Calculated properties

Ga2Si2O7 [P21/c] | PBE0 | calculated energy gap: 6.6 eV